{"compound": "initial complex of MoF₅ with AlH(CH₃)₂ on the gas-phase ligand-exchange pathway to MoHF₄ + Al(CH₃)₂F", "system": "in the doublet electronic state", "method": "ωB97X-D3(BJ)", "d(Al–F) for the bond formed by the reaction [angstrom]": 1.73, "Al-F MBO (bond formed on reaction)": 0.73}